DFT results

ScRhIn5 (space group P4/mmm, #123) was studied in PBEsol, where its lowest optical phonon at the zone centre (negative if imaginary) equals 76.49 cm⁻¹, its resistivity from phonons at 300 K (in the basal plane) equals 13.57 μΩ cm, its resistivity from phonons at 300 K (along c) equals 20.42 μΩ cm, its electron-phonon coupling constant λ equals 0.281 and its electrons' mean free path at 300 K equals 11.51 nm. Within r2SCAN, cesium lead tribromide (space group Cmcm, #63) (+1.2% biaxial strain in the (010) plane) is found to have a lowest optical phonon at the zone centre (negative if imaginary) of 24.05 cm⁻¹, a mean electronic relative permittivity of 3.801 and a long-wavelength refractive index (mean over directions) of 1.950. Within PET-MAD-S 1.6+D3(BJ) (machine-learned potential), KLiSe (space group P-6m2) is found to have a lowest optical phonon at the zone centre (negative if imaginary) of 115.3 cm⁻¹, a mean lattice thermal conductivity at 300 K of 3.871 W/(m K), a lattice thermal conductivity across the c axis at 300 K of 4.704 W/(m K), a lattice thermal conductivity along the c axis at 300 K of 2.205 W/(m K) and a mean lattice thermal conductivity at 300 K with a single isotope of each element of 4.100 W/(m K). Within PET-OMat-S (machine-learned potential), Mg4N2Se (space group Cmcm, #63) is found to have a lowest optical phonon at the zone centre (negative if imaginary) of 99.82 cm⁻¹, a mean lattice thermal conductivity at 300 K of 3.282 W/(m K) and a mean lattice thermal conductivity at 300 K with a single isotope of each element of 3.328 W/(m K). Within PET-OMAD-S (machine-learned potential), TiW3B4 (space group Pmm2) is found to have a lowest optical phonon at the zone centre (negative if imaginary) of 119.5 cm⁻¹. Within r2SCAN, SrCaSc4O8 (space group F-43m) is found to have a lowest optical phonon at the zone centre (negative if imaginary) of 156.2 cm⁻¹, a mean electronic relative permittivity of 3.804, a long-wavelength refractive index (mean over directions) of 1.950 and a birefringence (extraordinary less ordinary index) of 0.000. Within PBEsol, CaTiIr2Ge (space group I-4m2) is found to have a lowest optical phonon at the zone centre (negative if imaginary) of 114.7 cm⁻¹. Within PBEsol, Y2In2Se (space group R-3m, #166) is found to have a lowest optical phonon at the zone centre (negative if imaginary) of 106.2 cm⁻¹, a resistivity from phonons at 300 K (in the basal plane) of 37.87 μΩ cm, a resistivity from phonons at 300 K (along c) of 30.14 μΩ cm, an electron-phonon coupling constant λ of 0.255 and an electrons' mean free path at 300 K of 11.63 nm. Within PBEsol, Sr3Sc2Li2O5Se2 (space group I4/mmm, #139) is found to have a lowest optical phonon at the zone centre (negative if imaginary) of -37.25 cm⁻¹, a mean electronic relative permittivity of 4.824, a long-wavelength refractive index (mean over directions) of 2.196 and a birefringence (extraordinary less ordinary index) of 0.002. Within PBEsol, Sr3FeCu2O6 (space group C2/m, #12) is found to have a lowest optical phonon at the zone centre (negative if imaginary) of 110.2 cm⁻¹. MoPd5 (space group P-62m) was studied in EAM (force field), where its lowest optical phonon at the zone centre (negative if imaginary) equals 71.56 cm⁻¹. Fe5Ni (space group P4/mmm, #123) was studied in HISS (remark: not the ground state; doubtful: the run may have ended in a false, metastable or unconverged electronic or spin state), where its lowest optical phonon at the zone centre (negative if imaginary) equals -455.6 cm⁻¹. lithium aluminum disulfide (space group I-42d, #122) was studied in PET-OMAD-S (machine-learned potential), where its lowest optical phonon at the zone centre (negative if imaginary) equals 127.2 cm⁻¹. half-Heusler TiIrAs (at 2 GPa) was studied in PET-OMAD-S (machine-learned potential), where its lowest optical phonon at the zone centre (negative if imaginary) equals 195.6 cm⁻¹. Within r2SCAN, Co2Pt2NiAl (space group P4mm, #99) is found to have a lowest optical phonon at the zone centre (negative if imaginary) of 72.70 cm⁻¹. Within PET-MAD-S 1.6 (machine-learned potential), hexagonal tungsten carbide (-1.5% biaxial strain in the (11-20) plane) is found to have a lowest optical phonon at the zone centre (negative if imaginary) of 570.6 cm⁻¹. TiNb2MoN4 (space group P3m1, #156) was studied in PET-OMat-S (machine-learned potential), where its lowest optical phonon at the zone centre (negative if imaginary) equals 121.2 cm⁻¹. Within PBEsol, cesium hydrogen sulfide (space group P21/m, #11) (-1% biaxial strain in the (010) plane) is found to have a lowest optical phonon at the zone centre (negative if imaginary) of 10.98 cm⁻¹, a mean electronic relative permittivity of 3.008 and a long-wavelength refractive index (mean over directions) of 1.734. Within PET-OMat-S (machine-learned potential), TaMn4Ru (space group F-43m) is found to have a lowest optical phonon at the zone centre (negative if imaginary) of 108.0 cm⁻¹. Rb2TlPO4 (space group Imm2, #44) was studied in r2SCAN, where its lowest optical phonon at the zone centre (negative if imaginary) equals 24.77 cm⁻¹, its mean electronic relative permittivity equals 3.018 and its long-wavelength refractive index (mean over directions) equals 1.737. silicon dioxide (space group C2221, #20) (+4.5% uniaxial strain along [001], other dimensions held) was studied in r²SCAN+D3(BJ) (remark: doubtful: the cell's symmetry or starting geometry may have kept it from a lower structure), where its lowest optical phonon at the zone centre (negative if imaginary) equals -28.40 cm⁻¹ and its mean electronic relative permittivity equals 2.139. Measurements on unstrained SiO2 (amorphous) find an electronic permittivity of 2.13 (293 K, square of refractive index). Within PBEsol, NiPdAu2Sn8 (space group I4/mmm, #139) is found to have a lowest optical phonon at the zone centre (negative if imaginary) of 52.76 cm⁻¹. Within HSEsol, barium pernitride (space group C2/c, #15) (on the lattice of RaN2) is found to have a lowest optical phonon at the zone centre (negative if imaginary) of 65.59 cm⁻¹. quaternary Heusler MnCoNiSn (-1% biaxial strain in the (001) plane) was studied in PBEsol, where its lowest optical phonon at the zone centre (negative if imaginary) equals 176.2 cm⁻¹. Sr2Ca2Sb2S (space group I4/mmm) (on the lattice of Sr2Ca2Bi2S) was studied in PBEsol, where its lowest optical phonon at the zone centre (negative if imaginary) equals 43.91 cm⁻¹. Within r2SCAN, CsRb2Ir3S6 (space group Cm, #8) (+2% biaxial strain in the (001) plane, other dimensions held) is found to have a lowest optical phonon at the zone centre (negative if imaginary) of 66.81 cm⁻¹. BaCaSn2O6 (space group Imm2, #44) was studied in SevenNet-0+D3(BJ) (machine-learned potential), where its lowest optical phonon at the zone centre (negative if imaginary) equals -92.16 cm⁻¹. Within r2SCAN, Na3MnH6 (space group R-3, #148) (-3.6% biaxial strain in the (11-20) plane, other dimensions held) is found to have a lowest optical phonon at the zone centre (negative if imaginary) of 82.97 cm⁻¹. CaMgZnAl (space group F-43m, #216) (at 3 GPa) was studied in PBEsol, where its lowest optical phonon at the zone centre (negative if imaginary) equals 129.9 cm⁻¹. Ti4NiAg (space group P4/mmm, #123) was studied in PBEsol, where its lowest optical phonon at the zone centre (negative if imaginary) equals 96.49 cm⁻¹. Within PBEsol, Zn3STe2 (space group P-3m1) is found to have a lowest optical phonon at the zone centre (negative if imaginary) of -41.86 cm⁻¹. stannite-type copper zinc tin sulfide (+1.5% uniaxial strain along [100]) was studied in PBEsol, where its lowest optical phonon at the zone centre (negative if imaginary) equals 72.06 cm⁻¹.